First-principles data

Crystal  Symmetry  System  Method  Remark  Result
Ba₂AsSe₃Br  Pnma, orthorhombic  selenium-on-bromine antisite  r2SCAN+rVV10 with HSE06 band edges  further charges may be stable  300 K emission peak width (FWHM) for capture of a CBM electron by the 0 charge state 0.35 eV
TaI₂Cl₃  P1̄, triclinic  chlorine self-interstitial  r2SCAN+rVV10 with HSE06 band edges  -  emission linewidth at 300 K for hole capture by the -1 charge state 0.31 eV